crystal  case  functional  remark  result
anatase (O2Ti)  N replacing O, spin-polarized, total moment 1 μB at charge state +4 and 2 μB at charge state +3, not the lowest-energy structure but a metastable one at charge state +4  DD-r2SCAN  it has rearranged away from the named sites; one charge is never the lowest (negative U); one vibration describes it poorly; such values missed their lab check  Huang Rhys factor (charge +4, from the geometry of charge +3) 24; effective phonon energy (charge +4, along the +4/+3 configuration coordinate) 95 meV; effective phonon energy (charge +3, along the +4/+3 configuration coordinate) 38 meV
monoclinic Ga2O3  complex of an O vacancy defect and S replacing O, 3-fold Ga-coordinated O site (mean distance 1.91 Å) and 3-fold Ga-coordinated O site (mean distance 1.91 Å), total magnetic moment 0 μB for q = +2 and 1 μB for q = +1, metastable configuration for q = +2  DFT (r2SCAN)  one charge is never the lowest (negative U); one vibration describes it poorly; such values missed their lab check  Huang Rhys factor (charge +2, from the geometry of charge +1) 80; effective phonon energy (charge +2, along the +2/+1 configuration coordinate) 14 meV; effective phonon energy (charge +1, along the +2/+1 configuration coordinate) 20 meV
α-quartz O2Si  complex of the H interstitial and Ge replacing Si, spin-polarized, total moment 0 μB at charge state +1 and 1 μB at charge state 0  HISS  it has rearranged away from the named sites; one charge is never the lowest (negative U); one vibration describes it poorly; such values missed their lab check  Huang Rhys factor (charge +1, from the geometry of charge 0) 90; effective phonon energy (charge +1, along the +1/0 configuration coordinate) 36 meV; Huang Rhys factor (charge 0, from the geometry of charge +1) 84; effective phonon energy (charge 0, along the +1/0 configuration coordinate) 30 meV; emission width at 0 K (hole capture at charge 0) 0.59 eV